Calculated properties

Crystal  Symmetry  System  Functional  Lowest zone-centre optic mode frequency (negative when imaginary) [cm-1]
Mo3WN2  Pmm2  +2% uniaxial strain along [001]  PET-OMat-S (machine-learned potential)  120.7